HSE06 hybrid DFT predicts that the point defect Au_i in zincblende silicon carbide (charge state +1) (remark: from a small supercell, whose images affect the defect strongly) has an on-site force constant of Au along the softest direction of 4.9 eV/Å², an intermediate principal value of the onsite force-constant tensor Φii of the gold atom of 18.9 eV/Å² and a maximum principal value of the onsite force-constant tensor Φii of the gold atom of 26.8 eV/Å².